Computed values

Q: What does DFT (PBEsol) give for Ca6TiO8 (Fm-3m)?
A: The elastic constant C44 is 74.19 GPa, the Poisson's ratio (Hill average) is 0.226, the longitudinal speed of sound in a polycrystal is 7.988 km/s, the transverse speed of sound in a polycrystal is 4.751 km/s and the elastic Debye temperature is 654.9 K.

Q: What does PET-OMAD-S (machine-learned potential) give for Al₂NP (P3m1)?
A: The elastic constant C44 is 52.98 GPa, the Poisson's ratio (Hill average) is 0.308, the Vickers hardness (empirical estimate) is 7.692 GPa, the longitudinal speed of sound in a polycrystal is 8.172 km/s, the transverse speed of sound in a polycrystal is 4.302 km/s and the elastic Debye temperature is 581.7 K.